[PBEsol+DMFT] Rh₃Co₇ (space group P6̄m2, no. 187), Ru dopant on a Co site (site 2 of 4), 14.3% Ru-doped: largest long-lived d-shell local moment in the paramagnetic state = 0.931 μ_B, max. instantaneous d moment = 1.695 μ_B
[PBEsol+DMFT] Ti₄VC₂N₃ (space group R3m, no. 160): largest long-lived d-shell local moment in the paramagnetic state = 0.324 μ_B, max. instantaneous d moment = 1.835 μ_B
[PBEsol+DMFT] WMo₃C₄ (100) (space group Pmn2₁, no. 31), thickness t = 4.3 Å: largest long-lived d-shell local moment in the paramagnetic state = 0.138 μ_B, max. instantaneous d moment = 1.754 μ_B, quasi-particle mass in units of the bare band mass = 1.079
[PBEsol+DMFT] Mn2Ga2Sn (space group P-3m1), (0001) surface, 9.9 Å film: largest long-lived d-shell local moment in the paramagnetic state = 2.776 μ_B, max. instantaneous d moment = 3.107 μ_B
[PBEsol+DMFT] Tb₂Co₂I (space group P6₃/mmc, no. 194): largest long-lived d-shell local moment in the paramagnetic state = 0.276 μ_B, max. instantaneous d moment = 1.456 μ_B
[PBEsol+DMFT] ZrVMo₂N₄ (space group P2/m, no. 10): largest long-lived d-shell local moment in the paramagnetic state = 0.288 μ_B, max. instantaneous d moment = 1.734 μ_B, quasi-particle mass in units of the bare band mass = 1.253
[PBEsol+DMFT] LaVO₃ (lanthanum vanadium trioxide) (space group R3̄c, no. 167) (remark: not the ground state): largest long-lived d-shell local moment in the paramagnetic state = 1.882 μ_B, max. instantaneous d moment = 2.121 μ_B
[PBEsol+DMFT] RuNi₈ (space group I4/mmm, no. 139), neutral antisite Ru on the Ni sublattice (next to 11 Ni and 1 Ru), calculated in a cell of 27 atoms: largest long-lived d-shell local moment in the paramagnetic state = 0.443 μ_B, max. instantaneous d moment = 1.592 μ_B